Within PBEsol on HSE06 geometries, Ga-site Mn complexed with the H interstitial in wurtzite GaN (charge +1, spin 2, about Cs symmetry, nucleus: Mn with 4 N at 1.89 to 2.43 Å, 1 H at 1.94 Å and 2 Ga at 2.72 Å, part of the defect and with the most spin) (remark: transition-metal guests' couplings missed their lab check; the orbital term is left out, and may be large) is found to have an isotropic ⁵⁵Mn hyperfine coupling a of 51.5 MHz and an axial ⁵⁵Mn hyperfine coupling b (A∥ = a + 2b) of 21.1 MHz.